Computed values

crystal; space group; theory; net magnetization [μ_B/atom]
cubic NaSrBi; F4̄3m, No. 216; r²SCAN+rVV10; 0.00